First-principles data

r²SCAN predicts that a Ni dopant on a Si site (next to 3 Co, 3 Mo, 1 Ru and 3 Si) in trigonal Mo3RuCo2Si3 (space group P3m1, #156) (1 out of 12) has a ΔE_sub of 2.00 eV.